DFT results

## PtTe2 (P-3m1), Ga substituting for Pt, 1 in 9
DFT (PBEsol) results
density of states within about 0.4 eV of the Fermi level: 0.391 states/eV per atom

## triclinic FK2N2 (P-1), Si dopant on a N site (Si_N), substitution level 1/14
HSE06 hybrid DFT results
remark: doubtful: the cell isn't fully relaxed
density of states within about 0.4 eV of the Fermi level: 0.249 states/eV per atom

## tetragonal barium magnesium copper arsenide Ba2MgCu3As4 (P-4m2)
HSE03 results
density of states within about 0.4 eV of the Fermi level: 0.174 states/eV per atom

## Au4Ga3Sn3 (P3m1), neutral Au vacancy (site 1 of 4), 40-atom cell, from the pure elements
rVV10 results
remark: doubtful: it includes the strain energy of another functional's geometry
formation energy: -0.2 eV

## cubic NbRu2Al intermetallic (Fm-3m), Ag dopant on a Nb site (Ag_Nb), substitution level 1/8
DFT (PBEsol) results
substitution energy: 3.0 eV

## hexagonal ZrCu2Ga intermetallic (P63/mmc), (10-10) face, 10.8 Å thick
DFT-LDA results
work function: 4.0 eV

## trigonal As2C2HfTa3 (P3m1), (11-20) face, 8.3 Å thick
HISS results
theoretical band gap: 0.0 eV

## hexagonal zinc molybdenum nitride ZnMoN2 (P63mc), (11-20) face, 7.2 Å thick
r2SCAN meta-GGA results
ionization potential: 4.0 eV